DFT results

Zr at the Σ11 (113)[1-10] symmetric tilt grain boundary in fcc Rh (most stable site, one solute atom per 0.84 nm²) was studied in r²SCAN, where its shortest Zr-Rh distance from the solute equals 2.71 angstrom, its Bader charge on the Zr solute atom equals 1.75 e and its Voronoi volume of the Zr solute equals 15.1 Å3.